Simulation summary

formula	space group	method	result
Pd4AlSi	Pnma	r2SCAN meta-GGA	ε2 at 0.5 eV excluding the intraband (Drude) term 83; ε2 at 0.75 eV excluding the intraband (Drude) term 32; ε2 at 1 eV excluding the intraband (Drude) term 18; ε2 at 1.25 eV excluding the intraband (Drude) term 16; ε2 at 1.5 eV excluding the intraband (Drude) term 19; ε2 at 2 eV excluding the intraband (Drude) term 19
Zr2PdZn16	R3m	r2SCAN meta-GGA	ε2 at 0.5 eV excluding the intraband (Drude) term 80; ε2 at 0.75 eV excluding the intraband (Drude) term 57; ε2 at 1 eV excluding the intraband (Drude) term 35; ε2 at 1.25 eV excluding the intraband (Drude) term 27; ε2 at 1.5 eV excluding the intraband (Drude) term 24; ε2 at 2 eV excluding the intraband (Drude) term 19
Y2ScMg	Imm2	r2SCAN meta-GGA	ε2 at 0.5 eV excluding the intraband (Drude) term 57; ε2 at 0.75 eV excluding the intraband (Drude) term 40; ε2 at 1 eV excluding the intraband (Drude) term 26; ε2 at 1.25 eV excluding the intraband (Drude) term 20; ε2 at 1.5 eV excluding the intraband (Drude) term 17; ε2 at 2 eV excluding the intraband (Drude) term 19
Ti₃NbIn₂	Cmmm, #65	r2SCAN meta-GGA	ε2 at 0.5 eV excluding the intraband (Drude) term 54; ε2 at 0.75 eV excluding the intraband (Drude) term 45; ε2 at 1 eV excluding the intraband (Drude) term 33; ε2 at 1.25 eV excluding the intraband (Drude) term 36; ε2 at 1.5 eV excluding the intraband (Drude) term 34; ε2 at 2 eV excluding the intraband (Drude) term 25
Ni₃InSn₅	P6/mmm, #191	r2SCAN meta-GGA	ε2 at 0.5 eV excluding the intraband (Drude) term 100; ε2 at 0.75 eV excluding the intraband (Drude) term 64; ε2 at 1 eV excluding the intraband (Drude) term 49; ε2 at 1.25 eV excluding the intraband (Drude) term 43; ε2 at 1.5 eV excluding the intraband (Drude) term 35; ε2 at 2 eV excluding the intraband (Drude) term 21
Y₂ScAlN	P4/mmm, #123	r2SCAN meta-GGA	ε2 at 3 eV excluding the intraband (Drude) term 12; ε2 at 5 eV excluding the intraband (Drude) term 5.6
Ti2NbGa	P4/mmm	r2SCAN meta-GGA	ε2 at 3 eV excluding the intraband (Drude) term 17; ε2 at 5 eV excluding the intraband (Drude) term 7.7
La₆Co₂Ru	C2/m, #12	r2SCAN meta-GGA	ε2 at 0.5 eV excluding the intraband (Drude) term 60; ε2 at 0.75 eV excluding the intraband (Drude) term 46; ε2 at 1 eV excluding the intraband (Drude) term 34; ε2 at 1.25 eV excluding the intraband (Drude) term 30; ε2 at 1.5 eV excluding the intraband (Drude) term 28; ε2 at 2 eV excluding the intraband (Drude) term 25